First-principles data

r2SCAN meta-GGA run on BP (space group F-43m), decohesion between adjacent (110) planes (remark: this method missed its lab check; leaves out plastic flow and lattice trapping) finished: lowest mode-I Griffith critical stress intensity KG among all crack-front directions = 1.26 MPa m^0.5, ideally brittle (Griffith) mode I toughness, maximised over crack front orientation = 1.31 MPa m^0.5